Simulation summary

Task: estimate the DFT-r2SCAN result for an In atom (bonded to 5 O; 2.21 Å from the defect) at an O vacancy holding two H (charge 0; as two H on metals; the missing O was bonded to 3 In; nearest metals In at 1.8 Å, In at 2.2 Å, In at 2.3 Å, In at 3.1 Å and In at 3.3 Å) in a-In-Zn-O (cation ratio In:Zn = 5:1) (remark: such values missed their lab check, which had only other elements; a learned potential made the glass; includes a lasting rearrangement of the glass).
Answer: ¹¹⁵In NQCC (C_Q) 282 MHz and quadrupole asymmetry parameter η 0.35

Q: What does HSE06 on r2SCAN geometries give for an In atom (bonded to 7 O; to 6 O without the defect; 3.15 Å from the defect) at an O vacancy with one H 3.0 Å away (charge +1; as H on metal; the missing O was bonded to 2 In and 2 Ga; the metals nearest to the vacant site are In at 2.2 Å, Ga at 2.4 Å, Ga at 2.4 Å, In at 2.8 Å and Ga at 3.4 Å) in a-In-Ga-O (cation ratio In:Ga = 1:1) (remark: such values missed their lab check, which had only other elements; a learned potential made the glass)?
A: The ¹¹⁵In NQCC (C_Q) is -241 MHz.